{"compound": "Hf2TaSe6", "system": "sheet, +1.6% biaxial strain in its plane", "method": "MACE-MPA-0 (machine-learned potential)", "ΔE vs. the undeformed cell [meV per atom]": 4.276, "average in-plane stress (tensile positive) [N/m]": 1.046}